- LiYbSb in #62: r²SCAN+rVV10 density 7.20 g/cm³, decomposition energy (negative if stable) -66 meV per atom, atomization energy per atom 3.28 eV per atom, Fermi-level density of states 0.30 per eV per atom
- Sr₂PbCu₂O₅ in #8: r²SCAN linear response spin-wave bandwidth (linear response) 383 meV, Weiss constant θ from linear-response Jij -288 K, magnon velocity from linear response 221.4 km/s